Ti4GaC3 [P63/mmc] / r²SCAN / Re(ε) at 633 nm 4.2 / imaginary part of the relative permittivity at 633 nm 24
SrMo2O4(PO4)2 [P21/c] / r²SCAN / electric field gradient V_zz at Sr -4.34 ×10²¹ V/m² / η_Q(Sr) 0.64 / size of the Sr NMR quadrupolar coupling C_Q 32.0 MHz / highest-frequency Sr NQR line 5.16 MHz